DFT results

Mg$_{2}$Cd$_{2}$S$_{2}$TeSe [#6]
functional: HSE06
remark: doubtful: it includes the strain energy of another functional's geometry
energy of mixing from MgCdSSe and MgCdSTe in the Pmc21 structure: 8.550 meV/atom

AgCd2GaSe4 [I-42m], Al substituting for Ga, 1 in 5
functional: r2SCAN
substitution energy: -0.8 eV

BaScCuSe$_{3}$ [#63], I$_{\mathrm{Se}}$ defect (4-fold site), 1 in every 18 substituted
functional: HSE06
substitution energy: 2.0 eV

SrS$_{2}$O [#41]
functional: SevenNet-0 (machine-learned potential)
remark: doubtful: the cell and its end members may not have kept one structure
energy of mixing from SrS3 and SrO3 in the Aea2 structure: 78.98 meV/atom